DFT results

formula  space group  functional  result
TiMnSr2O6  No. 123  r2SCAN+U  n(Mn 3d) per atom summed over filled states 4.8; Mn 3d-band center vs. VBM (occupied states) -4.18 eV; n(Ti 3d) per atom summed over filled states 2.0; Ti 3d-band center vs. VBM (occupied states) -3.50 eV; n(O 2p) per atom summed over filled states 5.1; O 2p-band center vs. VBM (occupied states) -2.39 eV
Al2PtNiLa  No. 129  DFT (r2SCAN)  n(La 5d) per atom summed over filled states 2.2; centre of gravity of the occupied La 5d states with respect to the Fermi energy -2.66 eV; n(La 4f) per atom summed over filled states 0.2; centre of gravity of the occupied La 4f states with respect to the Fermi energy -2.00 eV; n(Ni 3d) per atom summed over filled states 8.9; centre of gravity of the occupied Ni 3d states with respect to the Fermi energy -1.97 eV